Simulation summary

Mg3Y4Ga in P4/mmm | v2-sregTM | near-Fermi-level density of states (DOS, window half-width ≈ 0.2 eV) 0.951 states/eV per atom
Nb5Ag2 in I4/mmm, (110)-plane biaxial strain: +2.4% | PBEsol | near-Fermi-level density of states (DOS, window half-width ≈ 0.2 eV) 0.894 states/eV per atom | energy relative to the unstrained structure 12.16 meV atom⁻¹ | mean biaxial stress (tension positive) 4.710 GPa
Ir8Cu in I4/mmm | HSE12 | near-Fermi-level density of states (DOS, window half-width ≈ 0.2 eV) 0.684 states/eV per atom
SrPtAg4 in P-6m2 | PBEsol | near-Fermi-level density of states (DOS, window half-width ≈ 0.2 eV) 0.298 states/eV per atom
Li3Mg in Fm-3m, on the lattice of Li3Tl | HSE06 | near-Fermi-level density of states (DOS, window half-width ≈ 0.2 eV) 0.428 states/eV per atom | ⟨vF⟩ 8.784 10⁵ m/s
CrCo2Ge in P4/mmm, +1.6% biaxial strain in the (110) plane | LDA | near-Fermi-level density of states (DOS, window half-width ≈ 0.2 eV) 0.579 states/eV per atom | ⟨vF⟩ 2.141 10⁵ m/s | spin polarisation in the vicinity of the Fermi level 79.91 % | maximum spin magnetic moment on a single atom 2.180 Bohr magnetons
Zr3O in P6322, (0001) biaxial strain, ε∥ = +1%, ε⊥ = 0 | PBEsol | near-Fermi-level density of states (DOS, window half-width ≈ 0.2 eV) 0.719 states/eV per atom | energy relative to the unstrained structure 3.448 meV atom⁻¹ | mean biaxial stress (tension positive) 3.155 GPa
PtPdSi2 in R3m | PBEsol | near-Fermi-level density of states (DOS, window half-width ≈ 0.2 eV) 0.469 states/eV per atom | ⟨vF⟩ 4.411 10⁵ m/s | energy relative to the Fm-3m phase -19.37 meV atom⁻¹
cupric oxide in Cmce, strained +2.25% in shear between [010] and [100] | rev-vdW-DF2 | near-Fermi-level density of states (DOS, window half-width ≈ 0.2 eV) 0.764 states/eV per atom | energy relative to the unstrained structure 0.359 meV atom⁻¹ | τ_shear 0.347 GPa
AuCd-type MoIr | TPSS | near-Fermi-level density of states (DOS, window half-width ≈ 0.2 eV) 0.678 states/eV per atom | ⟨vF⟩ 5.450 10⁵ m/s
Ti2In in Cmcm | r2SCAN | near-Fermi-level density of states (DOS, window half-width ≈ 0.2 eV) 0.858 states/eV per atom
TaW3 in Immm, (100)-plane biaxial strain: +1.5% | PBEsol | near-Fermi-level density of states (DOS, window half-width ≈ 0.2 eV) 0.391 states/eV per atom | ⟨vF⟩ 7.599 10⁵ m/s | energy relative to the unstrained structure 11.75 meV atom⁻¹ | mean biaxial stress (tension positive) 7.668 GPa